Simulation summary

1. non-crystalline In–Ga–Zn oxide with [In]:[Ga]:[Zn] = 2:1:2, O atom (bonded to 3 In and 1 Zn; 3.20 Å from the defect) at interstitial H (charge +1; as a hydroxyl; nearest metals In at 2.6 Å, In at 2.7 Å, Zn at 2.7 Å, Zn at 2.8 Å and Zn at 3.0 Å): r2SCAN meta-GGA (remark: such values missed their lab check; a learned potential made the glass) ¹⁷O quadrupolar coupling constant C_Q 3.20 MHz, quadrupolar asymmetry parameter ηQ 0.34
2. gas-phase insertion Ru(CH3)Cp(CO)2 + SiH2 → Ru(SiH2CH3)Cp(CO)2: PW6B95-D3(BJ) on a saddle from the learned potential OrbMol-v2 (remark: not checked against measurements; DFT didn't confirm this saddle) electronic energy of the singlet transition state relative to the separated reactants 22.7 kJ mol⁻¹
3. clean (110) surface of molybdenum, reaction Ru(tmm)(CO)3 → C7H5O3Ru* + H* (by C-H scission; Ru(tmm)(CO)3 = tricarbonyl(trimethylenemethane)ruthenium) at a full inhibitor layer of 3-hexyne (bound by hexyne → C6H9* + ½ H2; 3.3 per nm²), less one molecule per cell,, 1.54 nm² periodic slab model: r2SCAN+rVV10 (remark: an unconfirmed saddle) C–H distance of the forming or breaking bond in the activated complex 1.26 Å, H–Mo distance of the forming or breaking bond in the activated complex 2.02 Å, C–Mo distance of the forming or breaking bond in the activated complex 2.56 Å
4. isolated neutral V–Fe diatomic system, for the lowest-energy unrestricted determinant found: scalar-relativistic r2SCAN ⟨S²⟩ value at R = 0.5 Å 0.77, ⟨S²⟩ value at R = 0.6 Å 0.76, ⟨S²⟩ value at R = 0.7 Å 0.76, ⟨S²⟩ value at R = 0.8 Å 0.77, ⟨S²⟩ value at R = 0.9 Å 0.77, ⟨S²⟩ value at R = 1 Å 0.77
5. LuAg2 (I4/mmm), r2SCAN structure: r2SCAN + Boltzmann transport with a constant mean free path (remark: not checked against measurements) orbital magnetoresistance with the field perpendicular to the current (three-axis average, field × mean free path = 100 T nm) 0.83 %, orbital magnetoresistance with the field perpendicular to the current (three-axis average, field × mean free path = 1000 T nm) 21 %, longitudinal orbital MR ratio [ρ(B) − ρ(0)]/ρ(0) at Bℓ = 100 T nm, three-axis mean 0.29 %, longitudinal orbital MR ratio [ρ(B) − ρ(0)]/ρ(0) at Bℓ = 1000 T nm, three-axis mean 11 %
6. antiparallel-stacked bilayer ZrSe2 (AbC CbA), layers pressed together at 8 GPa, registry given from bottom to top, anions as capital letters: r2SCAN+rVV10 (remark: not checked against measurements) relative stacking energy (enthalpy) with AbC AcB set to zero 354.13 meV per unit cell, van der Waals gap (distance between facing atomic planes) 3.050 Å
7. hydroxylated monoclinic HfO2(-111), with 2.3 terminal OH and 2.3 bridging OH per nm², reaction O-H* + Ti(OiPr)4 → O-Ti(OiPr)3* + iPrOH (first ligand exchange), 1.31 nm² cell: r2SCAN+rVV10 (remark: not checked against measurements; includes a rearrangement after desorption) desorption energy E_des (gaseous product) -0.26 eV
8. clean (0001) surface of ruthenium, HfCl4 adsorbed on a full inhibitor layer of 1-hexyne (bound by BuCCH → C6H9* + ½ H2; 6.3 per nm²), less one molecule per cell,, 1.57 nm² periodic slab model: r2SCAN+rVV10 (remark: not checked against measurements) adsorption energy for molecular (undissociated) adsorption, negative if favourable -0.37 eV